Computed values

| Compound | Space group | System | Method | Remark | Result |
|---|---|---|---|---|---|
| Pd₂Cu₅ | C2/m | - | r2SCAN meta-GGA | - | mean distance from Cu to its 12 nearest neighbours 2.608 Å |
| MgCdSSe | Cm | - | HSE06 hybrid DFT | - | computed widest gap near the Fermi level 2.605 eV; computed gap between filled and empty levels 2.605 eV |
| Si₂C(110) slab | P2/m | 7.7 Å film | HSE06 hybrid DFT | doubtful: it includes the strain energy of another functional's geometry | surface energy 1.68 J/m2 |
| LaRuGe(100) slab | P4/nmm | 17.2 Å film | DFT-LDA | - | density of states within about 0.2 eV of the Fermi level 0.825 states/eV per atom |
| BaSrGe3 | C2/c | Sn substituting for Ge (site 2 of 3), 1 in 18 | r2SCAN meta-GGA | - | substitution energy 0.03 eV |
| La₈RhGe₅ | I-4 | - | TM | - | density of states within about 0.4 eV of the Fermi level 0.637 states/eV per atom |
| Cu₂NiAsS₄ | I-42m | silver atom occupying a copper lattice site (AgCu), 1 in 8 | DFT (PBEsol) | - | density of states within about 0.4 eV of the Fermi level 0.549 states/eV per atom |
| La2Ta2O5Se2 | I4/mmm | - | MACE-MPA-0 (machine-learned potential) | - | shear modulus (Hill average) 38.88 GPa; Young's modulus (Hill average) 100.2 GPa; elastic constant C11 217.1 GPa; elastic constant C12 70.12 GPa; elastic constant C13 36.42 GPa; elastic constant C33 82.70 GPa |
| Zn₂PBr | I-42d | neutral bromine monovacancy (VBr), 32-atom cell, from the pure elements | PET-OMat-S (machine-learned potential) | - | formation energy 2.87 eV |
| AlNi₃Te₄Br₄ | P1 | - | r2SCAN+D3(BJ) | doubtful: a missing or small moment may come from starting with too little spin, or none | density of states within about 0.4 eV of the Fermi level 0.647 states/eV per atom |
| Ba4Zr3O10 | I4/mmm | P substituting for O (site 3 of 4), 1 in 20 | MS0 | doubtful: it includes the strain energy of another functional's geometry | substitution energy 5.97 eV |
| RuPt | P4/mmm | - | HSE06 hybrid DFT | doubtful: it includes the strain energy of another functional's geometry | formation energy 0.10 eV/atom |
| Rh₅Ni₄(001) slab | I4/mmm | 3.6 Å film | HSE06 hybrid DFT | doubtful | work function 4.46 eV |
| NiAs-type ScTe | - | titanium atom occupying a scandium lattice site (TiSc), 1 in 18 | r2SCAN meta-GGA | - | density of states within about 0.4 eV of the Fermi level 0.738 states/eV per atom; spin polarisation near the Fermi level 1.65 %; net spin moment of the cell 1.828 μB; largest spin moment on one atom 1.531 μB |
| Sc3In3TiSe8 | R-3m | - | PET-OMat-S (machine-learned potential) | - | formation energy -1.17 eV/atom |
| La₃Pt₂Si₄(001) slab | C2/m | 8.3 Å film | vdW-DF-cx | - | work function 3.34 eV |
| Ta₂AlC | R3m | - | HISS | - | density of states within about 0.4 eV of the Fermi level 0.244 states/eV per atom |
| Ca₃Mg₇Zn₂ | C2/m | - | DFT (PBEsol) | - | density of states within about 0.4 eV of the Fermi level 0.604 states/eV per atom |
| Mg2Zn2Se3Te | Cm | (010) surface, 4.2 Å film | DFT-LDA | - | ionization energy 6.19 eV |
| Ti₂VO₆(010) slab | Pnnm | 9.9 Å film | DFT (PBEsol) | - | density of states within about 0.2 eV of the Fermi level 0.391 states/eV per atom; spin polarisation near the Fermi level 93.86 %; largest spin moment on one atom 0.906 μB |
| Mn₅Fe₂Ni₃ | Cmmm | - | DFT (PBEsol) | - | density of states within about 0.2 eV of the Fermi level 1.021 states/eV per atom; spin polarisation near the Fermi level 21.34 %; shear modulus (Hill average) 81.74 GPa; Young's modulus (Hill average) 214.8 GPa; largest spin moment on one atom 3.365 μB; Poisson's ratio (Hill average) 0.314 |
| VRh₃ | Pm-3m | antimony atom occupying a vanadium lattice site (Sb_V), 1 in 8 | r2SCAN meta-GGA | - | lattice constant a 3.793 Å; mean distance from the doped site to its 12 nearest neighbours 2.751 Å; change in volume per atom 1.540 % |
| Nb₂Pd₉Sb | P4/mmm | manganese atom occupying a niobium lattice site (MnNb), 1 in 4 | r2SCAN meta-GGA | - | density of states within about 0.4 eV of the Fermi level 0.457 states/eV per atom; spin polarisation near the Fermi level 0.44 %; net spin moment of the cell 4.832 μB; largest spin moment on one atom 4.394 μB |
| CuCdGaS₃(010) slab | Cm | 5.7 Å film | DFT-LDA | doubtful: it includes the strain energy of another functional's geometry | surface energy 0.60 J/m2 |